Computed values

C14 ZrMn2(10-10), d_slab = 8.4 Å
functional: DFT-PBEsol
average DOS within approximately ±0.2 eV of the Fermi level: 1.248 states/eV per atom
degree of spin polarisation around E_F: 10.11 %
maximum atom-resolved spin moment: 3.010 μ_B

Ta3CN2(010) (space group Amm2), d_slab = 9.1 Å
functional: DFT-PBEsol
average DOS within approximately ±0.2 eV of the Fermi level: 0.487 states/eV per atom

TaSiC2(10-10) (space group P6_3mc), d_slab = 5.6 Å
functional: DFT-PBE
average DOS within approximately ±0.2 eV of the Fermi level: 0.405 states/eV per atom

titanium molybdenum telluride TiMoTe4 (space group C2/m), nanosheet, 1L
functional: rev-vdW-DF2
average DOS within approximately ±0.2 eV of the Fermi level: 0.687 states/eV per atom

intermetallic CoFe, slab cut parallel to the (110) plane, ~10 Å thick
functional: DFT-PBE
average DOS within approximately ±0.2 eV of the Fermi level: 0.657 states/eV per atom
degree of spin polarisation around E_F: -55.24 %
maximum atom-resolved spin moment: 2.845 μ_B

Ti2CS MAX phase
functional: DFT-r2SCAN
average DOS within approximately ±0.2 eV of the Fermi level: 0.257 states/eV per atom

cobalt nickel silicide Co2NiSi6 (space group I4/mmm), (100) facet, d_slab = 7.5 Å
functional: DFT-r2SCAN
average DOS within approximately ±0.2 eV of the Fermi level: 0.510 states/eV per atom

intermetallic W2Mo(010) (space group Fmmm), d_slab = 6.7 Å
functional: DFT-PBEsol
average DOS within approximately ±0.2 eV of the Fermi level: 0.881 states/eV per atom

TiGeSi(100) (space group Fdd2), d_slab = 4.9 Å
functional: DFT (LDA)
average DOS within approximately ±0.2 eV of the Fermi level: 0.508 states/eV per atom

intermetallic WMo(110) (space group Cmme), d_slab = 9.0 Å
functional: DFT (LDA)
average DOS within approximately ±0.2 eV of the Fermi level: 0.800 states/eV per atom

MgAl4 (space group R-3m), (10-11) surface, 5.0 Å film
functional: DFT (LDA)
remark: doubtful
average DOS within approximately ±0.2 eV of the Fermi level: 0.471 states/eV per atom

sodium manganese phosphide NaMnP (space group P4/nmm)
functional: DFT (LDA)
average DOS within approximately ±0.2 eV of the Fermi level: 0.593 states/eV per atom
degree of spin polarisation around E_F: -36.83 %
maximum atom-resolved spin moment: 1.376 μ_B
measured: ordered moment = 3.65 μB (PbFCl type, for Mn, extrapolated to 0 K)

In, slab cut parallel to the (001) plane, around 11 angstroms thick, outermost indium swapped out for silver
functional: DFT-PBEsol
average DOS within approximately ±0.2 eV of the Fermi level: 0.467 states/eV per atom

CdI2-type FeBr2, nanosheet, number of layers: 3
functional: DFT (LDA)
average DOS within approximately ±0.2 eV of the Fermi level: 1.258 states/eV per atom
degree of spin polarisation around E_F: -100 %
maximum atom-resolved spin moment: 3.329 μ_B

niobium molybdenum silicide NbMoSi4 (space group Cmmm), (100) facet, d_slab = 6.9 Å
functional: DFT-PBE
average DOS within approximately ±0.2 eV of the Fermi level: 0.794 states/eV per atom

LiSc (space group P4/nmm), (100) surface, 8.0 Å film
functional: BLYP
average DOS within approximately ±0.2 eV of the Fermi level: 1.157 states/eV per atom

iron nickel boride FeNiB2 (space group Pmn2_1), (010) facet, d_slab = 10.2 Å
functional: DFT-PBEsol
remark: doubtful
average DOS within approximately ±0.2 eV of the Fermi level: 0.725 states/eV per atom

intermetallic RuRh(11-20) (space group R-3m), d_slab = 8.0 Å
functional: DFT-PBE
average DOS within approximately ±0.2 eV of the Fermi level: 1.446 states/eV per atom

Ag (space group R-3m), (11-20) surface, 5.7 Å film
functional: DFT-r2SCAN
average DOS within approximately ±0.2 eV of the Fermi level: 0.352 states/eV per atom

intermetallic MoRu(11-20) (space group P-6m2), d_slab = 8.2 Å
functional: DFT-PBE
average DOS within approximately ±0.2 eV of the Fermi level: 1.012 states/eV per atom

titanium tantalum silicide TiTaSi4 (space group Amm2)
functional: DFT (LDA)
average DOS within approximately ±0.2 eV of the Fermi level: 0.445 states/eV per atom

Ag5In3 (space group P-3m1)
functional: DFT (LDA)
average DOS within approximately ±0.2 eV of the Fermi level: 0.351 states/eV per atom

3R-TaSe2 (space group R3m), sheet, 2 layers
functional: DFT (LDA)
average DOS within approximately ±0.2 eV of the Fermi level: 0.772 states/eV per atom

Ti2CN(110) (space group P4/mmm), d_slab = 10.7 Å
functional: PW91
average DOS within approximately ±0.2 eV of the Fermi level: 0.317 states/eV per atom

calcium iron cobalt phosphide CaFeCoP2 (space group I-4m2)
functional: DFT (LDA)
average DOS within approximately ±0.2 eV of the Fermi level: 0.508 states/eV per atom

Al (space group Fm-3m), (111) surface, 7.0 Å film
functional: MS2
remark: doubtful
average DOS within approximately ±0.2 eV of the Fermi level: 0.323 states/eV per atom

bismuth selenide Bi3Se4 (space group R-3m)
functional: DFT-PBE
average DOS within approximately ±0.2 eV of the Fermi level: 0.396 states/eV per atom

palladium sulfide Pd4S (space group P-42_1c), (001) facet, d_slab = 8.3 Å
functional: DFT-PBEsol
average DOS within approximately ±0.2 eV of the Fermi level: 0.644 states/eV per atom

intermetallic CoCu2(001) (space group I4/mmm), d_slab = 16.5 Å
functional: DFT-PBEsol
average DOS within approximately ±0.2 eV of the Fermi level: 0.865 states/eV per atom
degree of spin polarisation around E_F: -61.71 %
maximum atom-resolved spin moment: 1.620 μ_B

NbWGe2Si2(100) (space group C2/m), d_slab = 16.3 Å
functional: rVV10
average DOS within approximately ±0.2 eV of the Fermi level: 0.460 states/eV per atom

intermetallic PtCuAl4(110) (space group Cmme), d_slab = 4.4 Å
functional: DFT-PBEsol
average DOS within approximately ±0.2 eV of the Fermi level: 0.296 states/eV per atom

W3Ge2Si4(010) (space group C2/m), d_slab = 9.2 Å
functional: DFT-PBEsol
average DOS within approximately ±0.2 eV of the Fermi level: 0.527 states/eV per atom